{"formula": "HfO2", "sg": "Pca2_1", "case": "Pd diffusing interstitially, path: the lowest for long-range travel along one line, charge +2", "xc": "DFT-r2SCAN", "remark": "a rival form or path lies close; not checked against measurements", "lowest principal value of the migration dipole tensor, P_saddle − ⟨P_ground⟩ with the ground state averaged over its orientations (positive when it dilates the lattice) [eV]": -7.2, "ΔP2 (ΔP1 ≤ ΔP2 ≤ ΔP3), principal values of the saddle-point elastic dipole minus the orientation-averaged ground-state dipole, positive = expansive [eV]": 5.6, "max. principal value of the migration dipole tensor, transition state minus orientational average of the ground state (> 0 for expansion) [eV]": 24.8}
{"formula": "4H-SiC", "sg": "P6_3mc", "case": "Vac_C-mediated B_C diffusion, path: the lowest for long-range travel within one plane, charge +1", "xc": "DFT-PBEsol", "remark": "a rival form or path lies close; not checked against measurements", "lowest principal value of the migration dipole tensor, P_saddle − ⟨P_ground⟩ with the ground state averaged over its orientations (positive when it dilates the lattice) [eV]": -10.9, "ΔP2 (ΔP1 ≤ ΔP2 ≤ ΔP3), principal values of the saddle-point elastic dipole minus the orientation-averaged ground-state dipole, positive = expansive [eV]": -1.6, "max. principal value of the migration dipole tensor, transition state minus orientational average of the ground state (> 0 for expansion) [eV]": 21.3}